A surface Rh atom (bonded to 9 Rh, and to O of the adsorbate; level with the adsorbate-free surface's top heavy atom; one of 3 alike) beside the adsorbed product of the step Cu(acac)2 → Cu(acac)* + acac* on pristine Rh(111) (coverage 1.01 × 10¹⁴ cm⁻²) was studied in RPBE ΔSCF on r²SCAN+rVV10 geometries (remark: its lab check passed, but had no case like this; the product may have lower forms), where its BE(Rh 3d5/2) relative to the Fermi edge with single-line experimental calibration equals 307.03 eV and its rhodium 3d5/2 core-electron binding energy shift (ΔCEBE) from the same level in the substrate equals -0.19 eV.